Q: What does r²SCAN+U give for Bi2CoO6 (P42/mnm)?
A: The largest atomic moment is 2.61 μB, the magnetisation is 0.00 T, the size of the spin polarisation at Fermi level is 0.00 % and the lead of parallel spins over the best other order is -8.2 meV per magnetic atom.

Task: estimate the r²SCAN+U result for Ba5Fe5In2(SO4)12 (P-1) (remark: the magnetic order is undecided).
Answer: largest atomic moment 3.50 μB, magnetisation 0.05 T and lead of parallel spins over the best other order 0.0 meV per magnetic atom

Q: What does HSE06 give for LiFeO2 (Fd-3m)?
A: The largest atomic moment is 4.04 μB and the magnetisation is 1.61 T.
When LiFeO2 (tetragonal, I41/amd) is measured, the ordered moment is 4.5 μB (for Fe, 77 K).

Task: estimate the r2SCAN result for Co2HfGe (P63/mmc).
Answer: largest atomic moment 1.22 μB, magnetisation 0.00 T, size of the spin polarisation at Fermi level 0.00 % and lead of parallel spins over the best other order -45 meV per magnetic atom

Q: What does r²SCAN+U+rVV10 give for Co8AlTi3TcSi16O51 (P1) (remark: the magnetic order is undecided)?
A: The largest atomic moment is 2.57 μB, the magnetisation is 0.22 T and the lead of parallel spins over the best other order is 0.0 meV per magnetic atom.

Task: estimate the r2SCAN result for MnGa14SnAs16 (I-42m).
Answer: largest atomic moment 4.11 μB, magnetisation 0.00 T and lead of parallel spins over the best other order -2 meV per magnetic atom

Task: estimate the r²SCAN+rVV10 result for V19Te16 (Pm).
Answer: largest atomic moment 2.28 μB, magnetisation 0.04 T and size of the spin polarisation at Fermi level 8 %

Q: What does HSE06 give for MnGaO3 (C2/m)?
A: The largest atomic moment is 3.35 μB, the magnetisation is 0.00 T and the lead of parallel spins over the best other order is -34 meV per magnetic atom.